{"compound": "Ni3Si", "space_group": "Pm-3m", "system": "neutral H interstitial, 32-atom cell", "method": "TPSS", "mean density of states in a window of roughly ±0.4 eV centred on EF [states/eV per atom]": 0.483}
{"compound": "MoCrAl", "space_group": "I4mm", "method": "RPBE", "mean density of states in a window of roughly ±0.4 eV centred on EF [states/eV per atom]": 0.796}
{"compound": "B2 LuIr", "method": "LDA", "remark": "doubtful", "mean density of states in a window of roughly ±0.4 eV centred on EF [states/eV per atom]": 0.299}
{"compound": "ordered W0.25Mo0.75Co", "space_group": "P-6m2", "method": "PBEsol", "remark": "doubtful", "mean density of states in a window of roughly ±0.4 eV centred on EF [states/eV per atom]": 1.146, "highest spin moment of any atom [μB]": 0.527}
{"compound": "Hf2Zr2C3N", "space_group": "R-3m", "system": "neutral oxygen in an interstitial position, 32-atom cell", "method": "PBEsol", "mean density of states in a window of roughly ±0.4 eV centred on EF [states/eV per atom]": 0.188}
{"compound": "ScAuSi", "space_group": "P-6m2", "system": "scandium-site titanium (site 1 of 2), 12.5% Ti", "method": "PBEsol", "mean density of states in a window of roughly ±0.4 eV centred on EF [states/eV per atom]": 0.375}
{"compound": "AuCdSb", "space_group": "F-43m", "method": "PBEsol", "mean density of states in a window of roughly ±0.4 eV centred on EF [states/eV per atom]": 0.293}
{"compound": "Ti2CN", "space_group": "Cmmm", "method": "LDA", "mean density of states in a window of roughly ±0.4 eV centred on EF [states/eV per atom]": 0.319}
{"compound": "lautite (CuAsS)", "space_group": "Pnma", "system": "Ag substituting for Cu, 1 in 8", "method": "PBE", "mean density of states in a window of roughly ±0.4 eV centred on EF [states/eV per atom]": 0.108}
{"compound": "WSiC2", "space_group": "P-4m2", "method": "PBE", "mean density of states in a window of roughly ±0.4 eV centred on EF [states/eV per atom]": 0.628}
{"compound": "Co9S8", "space_group": "Fm-3m", "system": "cobalt-site nickel (6-fold site), 1 in 18", "method": "PBEsol", "mean density of states in a window of roughly ±0.4 eV centred on EF [states/eV per atom]": 0.436}
{"compound": "Ti3Mo2WSe12", "space_group": "P-62m", "method": "LDA+SOC", "remark": "doubtful: the average over energy may be far from the value at the Fermi level itself, and can even change the other way", "mean density of states in a window of roughly ±0.4 eV centred on EF [states/eV per atom]": 0.337}
{"compound": "TiMoTe4", "space_group": "P-6m2", "system": "molybdenum-site scandium, 1 in 4", "method": "rev-vdW-DF2", "mean density of states in a window of roughly ±0.4 eV centred on EF [states/eV per atom]": 0.737}
{"compound": "GaAlPN", "space_group": "Pmm2", "method": "PBEsol", "remark": "doubtful", "mean density of states in a window of roughly ±0.4 eV centred on EF [states/eV per atom]": 0.057}
{"compound": "TiSi2TaC4", "space_group": "P3m1", "system": "silicon-site phosphorus (site 1 of 2), 12.5% P", "method": "PBE", "mean density of states in a window of roughly ±0.4 eV centred on EF [states/eV per atom]": 0.299}
{"compound": "AlB2-type LuB2", "space_group": "P6/mmm", "method": "rev-vdW-DF2", "mean density of states in a window of roughly ±0.4 eV centred on EF [states/eV per atom]": 0.282}